DFT results

At the SevenNet-0 (machine-learned potential) level, YSc7N8 in Cmmm, no. 65 shows a VRH shear modulus G of 103.9 GPa and a Hill Young's modulus EH of 264.8 GPa.
According to optB86b-vdW, NiTi2 in Fm-3m, no. 225 has a N(E) within ~0.2 eV of EF of 1.823 states/eV per atom and an average vF of 1.923 10⁵ m/s.
At the MACE-MPA-0+D3(BJ) (machine-learned potential) level, Al4PAs3 in Pmm2, no. 25 shows an atomic volume of 22.1 Å³ per atom.
At the TPSS level, Mn2SbBr in P3m1, no. 156 (remark: doubtful: it includes the strain energy of another functional's geometry) shows a ΔHf of 0.07 eV per atom.
At the SevenNet-l3i5+D3(BJ) (machine-learned potential) level, HfSSe in P3m1, no. 156 shows an elastic stiffness c44 of 14.80 GPa.
According to HSEsol, W2MoSi6 in C222 has a calculated smallest valence-to-conduction band gap at the same k-point of 0.989 eV.
At the DFT (PBEsol) level, PdCoGeSi in P4mm, no. 99 shows a calculated bandgap of 0.00 eV.
According to WC, carborundum in P-6m2, no. 187 (remark: doubtful: it includes the strain energy of another functional's geometry) has a relative energy vs. the R3m polymorph of 1271 meV atom⁻¹.
At the DFT (PBEsol) level, α-Zr in P63/mmc (at 4 GPa) shows a resistivity–mean free path product in the basal plane of 13.58 10⁻¹⁶ Ω m² and a ρλ along the c-axis of 8.728 10⁻¹⁶ Ω m².
At the PET-MAD-S 1.6 (machine-learned potential) level, Mo2Al3 in I4/mmm, no. 139 shows a ΔHf of -0.12 eV per atom.
According to MS2, Na6Se2O8FCl in Fm-3m, no. 225 (at the lattice parameters of Na6S2O8FCl) has an electron band mass of 0.54 m_0.
At the GFN1-xTB (tight binding) level, Si7C in P3m1, no. 156 shows a calculated bandgap of 0.00 eV.
At the PBE+D3(BJ) level, WMoS4 in Pm, no. 6 shows a minimum distance from W to its nearest neighbors of 2.386 angstrom and a longest center-to-vertex distance in the W coordination polyhedron of 2.782 angstrom.
According to DFT (PBEsol), brannerite-type manganese(II) metavanadate (-1% isotropic strain within the (010) plane) has a longest center-to-vertex distance in the Mn coordination polyhedron of 2.177 angstrom and a lattice strain Δd/d0 of the (010) planes of 0.650 %.
At the SCC-DFTB (tight binding) level, BC8 elemental silicon (-2% isotropic strain within the (001) plane) (remark: without LO-TO splitting) shows a highest phonon wavenumber at q = 0 (without LO–TO splitting) of 482 cm-1. Experimentally, unstrained Si (diamond, Fd-3m) has a highest zone-centre phonon of 519.5 cm⁻¹ (Raman).
At the PET-OMAD-S (machine-learned potential) level, MoPAs in Cmc21 (+1.2% uniaxial strain along [100]) shows an atomic volume of 15.5 Å³ per atom.
According to PET-OMAD-S (machine-learned potential), SnGe3Se4 in Cm, no. 8 (remark: without LO-TO splitting) has a highest phonon wavenumber at q = 0 (without LO–TO splitting) of 182 cm-1.
According to PET-OMAD-S (machine-learned potential), hexagonal-diamond Ge in P63/mmc (+3% uniaxial strain along [11-20]) has an energy relative to the unstrained structure of 5.692 meV atom⁻¹ and a uniaxial tensile stress (negative in compression) of 2.633 GPa.
According to PET-MAD-S 1.6 (machine-learned potential), Hg2TeS in Imma, no. 74 has a ΔHf of -0.10 eV per atom.
According to HSE06@PBE, BeCd4Zn3O8 in Pm, no. 6 has a calculated bandgap of 1.69 eV.
According to BLYP, BaMnSn2 in I4/mmm, no. 139 has an atomic volume of 33.6 Å³ per atom.
According to PET-OMat-S (machine-learned potential), MoPt in P-6m2, no. 187 (-3% biaxial strain in (0001), no Poisson relaxation) (remark: without LO-TO splitting) has a highest phonon wavenumber at q = 0 (without LO–TO splitting) of 233 cm-1.
According to DFT (r2SCAN), MnPt2Pd9 in P-3m1, no. 164 (remark: doubtful) has a net spin moment of 0.68 μB per atom.
According to SevenNet-l3i5 (machine-learned potential), AlCu in P-6m2, no. 187 (+2.4% isotropic strain within the (0001) plane) has a min. optical phonon freq. at Γ (imag. as negative) of 174.8 cm-1.
According to EAM (force field), TaCu in P-6m2 has a min. optical phonon freq. at Γ (imag. as negative) of 74.59 cm-1.
At the DFT (PBEsol) level, zinc-blende SiGe shows a relative energy vs. the Pm polymorph of 3.07 meV atom⁻¹.
According to PET-OMAD-S (machine-learned potential), Ca3SiS in Pm-3m, no. 221 has an atomic volume of 27.8 Å³ per atom.
According to DFT (r2SCAN), NiPd in P-6m2 (on the lattice of NiCu) has a net spin moment of 0.49 μB per atom.
According to DFT (PBEsol), cubic KSF in Fm-3m, no. 225 (uniaxial strain ε = +3% along [111]) has a min. optical phonon freq. at Γ (imag. as negative) of 20.49 cm-1, an average electronic part of the relative permittivity of 1.905, a n_avg (long-wavelength limit, mean over directions) of 1.380 and a ne − no of -0.001. Measurements on unstrained K2SiF6 (hieratite, Fm-3m) find a refractive index of 1.34 (at 589 nm).
According to r2SCAN+rVV10, InTlNSb in P3m1 has a DOS at the Fermi level of 0.377 states/eV per atom.
According to SevenNet-0+D3(BJ) (machine-learned potential), AsSbSTe2 in R3m, no. 160 has a ΔHf of -0.14 eV per atom.
According to DFT (PBEsol), AuBi3 in Fm-3m, no. 225 has a ΔHf of 0.16 eV per atom.